First-principles data

Formula; Symmetry; Method; Heat of formation per weight by the RPA [kJ/g]
TiVC₂; #166; derived from the RPA on formation and cohesion (on PBEsol's orbitals); 2.270
NiAl; P213; derived from the RPA on formation and cohesion (on PBEsol's orbitals); 1.265